Computed values

compound, space group, system, functional, result
Hf3MgN4, "I4/mmm, no. 139", +1.5% axial strain in the [001] direction, DFT (PBEsol), "density of states within about 0.2 eV of the Fermi level 0.195 states/eV per atom; energy relative to the unstrained cell 3.585 meV/atom; uniaxial stress, positive in tension 6.847 GPa"
Cr6Ta7, "R-3m, no. 166", -, MACE-MPA-0 (machine-learned potential), elastic constant C44 51.49 GPa; Poisson's ratio (Hill average) 0.377; longitudinal speed of sound in a polycrystal 4.706 km/s; transverse speed of sound in a polycrystal 2.089 km/s; elastic Debye temperature 283.0 K
MnAgS2, "P63/mmc, no. 194", fixed AgNiS2 cell, DFT (r2SCAN), magnetic moment 0.96 μB per atom
GaPd2Ba, "R-3m, no. 166", "biaxial ε∥ = -1.5%, (0001) plane", MACE-MPA-0 (machine-learned potential), volume 23.8 Å³ per atom